Crystal	Symmetry	Functional	Remark	Result
UNi₄P₂	P4₂/mnm	r2SCAN meta-GGA	-	largest spin moment within a sphere 1.80 μB; mean spin splitting in the top 1 eV of filled states 0.033 eV; mean spin splitting in the bottom 1 eV of empty states 0.040 eV; largest spin polarisation of a current 23 %; best other order less best altermagnet 12 meV per magnetic atom
Ag3Au6Al	P21/m	r2SCAN meta-GGA	-	electrons per atom (filled shells, Ag 4d) 9.9; band centre from the Fermi level (filled shells, Ag 4d) -4.59 eV; electrons per atom (filled shells, Au 5d) 9.7; band centre from the Fermi level (filled shells, Au 5d) -4.70 eV; electrons per atom (filled shells, Al 3p) 2.5; band centre from the Fermi level (filled shells, Al 3p) -4.74 eV
PtCu₂	I4₁/amd	r2SCAN meta-GGA	-	reflectance (450 nm) 58 %; reflectance (550 nm) 65 %; reflectance (633 nm) 68 %; reflectance (650 nm) 68 %
Ra(OH)2·H2O	Pmc21	r2SCAN+rVV10 shifted to the HSE06 gap	-	refractive index at 589 nm (along a) 1.68; refractive index at 589 nm (along b) 1.66; refractive index at 589 nm (along c) 1.65
NaLiWS₄	Cmcm	r2SCAN+rVV10	-	nearest neighbours (W–S) 2.18 Å; nearest neighbours (Li–S) 2.46 Å; nearest neighbours (Na–S) 2.83 Å
NaMnGeF₅	C2/c	HSE06 hybrid DFT	-	sizes of the largest moments within atomic spheres (Mn) 4.30 μB
KLi₆SbO₆	R3̄m	HSE06 hybrid DFT	-	theoretical band gap 5.21 eV
PbPdBr₅	C2/c	r2SCAN+rVV10	-	electrons per atom (filled shells, Pb 6s) 2.0; band centre from the valence band top (filled shells, Pb 6s) -7.29 eV; electrons per atom (filled shells, Pb 6p) 1.3; electrons per atom (filled shells, Pd 4d) 8.7; band centre from the valence band top (filled shells, Pd 4d) -3.37 eV; electrons per atom (filled shells, Br 4p) 5.3
Y₆Zn₅Ga	Cmmm	r2SCAN meta-GGA	-	mean Bader basin volume (Y) 17.5 Å³; mean Bader basin volume (Zn) 27.3 Å³; mean Bader basin volume (Ga) 30.6 Å³
Sr₃Al₂NpO₉	P3̄m1	r2SCAN meta-GGA	-	nearest neighbours (Al–O) 1.88 Å; nearest neighbours (Np–O) 2.05 Å; nearest neighbours (Sr–O) 2.62 Å
CoNi2	Pm	r2SCAN meta-GGA	-	elastic constant (C11) 354 GPa; elastic constant (C12) 167 GPa; elastic constant (C13) 132 GPa; elastic constant (C22) 367 GPa; elastic constant (C23) 141 GPa; elastic constant (C33) 389 GPa
Ba₈Al₁₀O₅(BO₃)₁₂	P1̄	r2SCAN meta-GGA	-	elastic constant (C45) 0.2 GPa; elastic constant (C46) 5.1 GPa; elastic constant (C56) 8.3 GPa
KCaBr3	Pnma	r2SCAN+rVV10 shifted to the HSE06 gap	-	refractive index at long wavelengths 1.73; electronic permittivity 2.99; refractive index at 589 nm 1.76; birefringence at long wavelengths 0.005; birefringence at 589 nm 0.005; Abbe number 35
YMg₄Zn	Pmma	r2SCAN meta-GGA	-	states at the Fermi level per eV per atom of its element (Y 4d) 1.14; states at the Fermi level per eV per atom of its element (Zn 3d) 0.005
ZrNb₂Ru₃	P4/mmm	r2SCAN meta-GGA	-	interband ε2 (0.5 eV) 81; interband ε2 (0.75 eV) 41; interband ε2 (1 eV) 28; interband ε2 (1.25 eV) 21; interband ε2 (1.5 eV) 19; interband ε2 (2 eV) 24
KVCl4	I-4	r2SCAN+U+rVV10	-	electron effective mass 8.40 m_e
Ba₂Ca₂Bi₂S	I4/mmm	r2SCAN shifted to the HSE06 gap + SOC	-	refractive index at 589 nm (across c) 3.38; refractive index at 589 nm (along c) 3.88
LaIr5Si2	Immm	r2SCAN meta-GGA	-	width of hyperbolic range 0.00 eV; mean interband ε2 from 800 to 2500 nm 38
W₂FePt	P4/mmm	r2SCAN meta-GGA	metallic, and in good metals electrons carry most of the heat	bulk over shear modulus 2.21; longitudinal sound speed 4.97 km/s; transverse sound speed 2.64 km/s; mean sound speed 2.95 km/s; Debye temperature 359 K; minimum lattice thermal conductivity 0.96 W/(m K)
Hf₂Zr₄C₃P₃	C2/c	r2SCAN meta-GGA	-	mean Bader basin volume (Hf) 12.4 Å³; mean Bader basin volume (Zr) 12.5 Å³; mean Bader basin volume (C) 15.5 Å³; mean Bader basin volume (P) 22.1 Å³
MnTaO₄	P2/c	r2SCAN+U	-	sizes of spin moments (with spin-orbit coupling, Mn) 3.32 μB
TaV6Al	Amm2	r2SCAN meta-GGA	-	electrons per atom (filled shells, Ta 5d) 4.2; band centre from the Fermi level (filled shells, Ta 5d) -2.00 eV; electrons per atom (filled shells, V 3d) 4.0; band centre from the Fermi level (filled shells, V 3d) -1.42 eV; electrons per atom (filled shells, Al 3p) 2.7; band centre from the Fermi level (filled shells, Al 3p) -2.71 eV
Pt3AuBi8	R-3	r2SCAN+rVV10	-	nearest neighbours (Pt–Bi) 2.77 Å; nearest neighbours (Au–Bi) 2.87 Å
Ca2ZnZrS5	Cmc21	r2SCAN meta-GGA	-	formation energy -1.85 eV/atom
Sc₅Ag	P4/mmm	r2SCAN meta-GGA	-	formation energy -0.05 eV/atom
Aurivillius-phase Bi₂NbO₅F	Pca2₁	r2SCAN meta-GGA	-	electron effective mass 0.68 m_e
Cu₂Au₈Sn	Cmmm	r2SCAN meta-GGA	-	permittivity at 633 nm (ε1) -11; permittivity at 633 nm (ε2) 12
Y₉In₃C₂	P3̄m1	r2SCAN meta-GGA	-	resistivity times mean free path along worst axis 73.7 ×10⁻¹⁶ Ω m²
TlHgAlF₆	Imma	r2SCAN meta-GGA	-	formation energy -2.71 eV/atom
AgRhSnS₄	Imma	r2SCAN meta-GGA	-	gap slope with pressure 11.1 meV/GPa; theoretical gap slope with log volume -0.97 eV; theoretical least direct gap slope with log volume -1.39 eV; hydrostatic bulk modulus 87.2 GPa
ErNiGe2	Cmcm	r2SCAN meta-GGA	-	colour CIELAB (L*) 75; colour CIELAB (a*) 1; colour CIELAB (b*) 0.00; colour CIELAB (C*) 1
Rb₃Tl₃ZnF₈	R3̄m	r2SCAN meta-GGA	-	formation energy -2.40 eV/atom